DFT results

HSE06 gives ZrBr2 [R3m] a calculated minimum direct band gap of 1.91 eV and a calculated band gap with SOC of 1.08 eV.

HSE06 predicts that PuSe2IBr [P-1] has a calculated minimum direct band gap of 0.92 eV.

HSE06 predicts that HgS [Pmn21] has a calculated minimum direct band gap of 1.47 eV, a calculated band gap with SOC of 1.29 eV and a calculated spin-orbit-corrected direct band-gap energy of 1.48 eV. Experimentally, HgS (hexagonal, P3121) has a band gap of 2.0 eV (300 K). Experimentally, HgS (α (cinnabar, hexagonal), P3121) has a band gap of 2.0 eV.

HSE06 gives KNa3Zr2Se6 [C2/m] a calculated minimum direct band gap of 2.50 eV, a calculated band gap with SOC of 2.19 eV and a calculated spin-orbit-corrected direct band-gap energy of 2.44 eV.